Task: estimate the TPSS result for a film, in (001) orientation, of ScN (ca. 9 Å thick, outermost scandium exchanged for yttrium).
Answer: ionization potential (IP) 2.11 eV

Q: What does GGA-PBE give for the point defect Nb_Ti in HfTiCN (space group P4/mmm) (substituted fraction x = 1/8)?
A: The DOS within ~0.4 eV of EF is 0.300 states/eV per atom.

Task: estimate the GGA-PBE result for the (112̄0) surface plane of MoHfCN (space group P3m1) (t_film = 6.0 Å).
Answer: average nearest-neighbor distance 2.080 angstrom, geometric slab thickness excluding atomic radii 4.628 angstrom and shortest interatomic distance 1.986 angstrom

Q: What does GGA-PBEsol give for the (010) surface of CdHg2Zn2Te5 (space group Imm2) (4.5 Å film)?
A: The calculated Eg (direct) is 1.504 eV.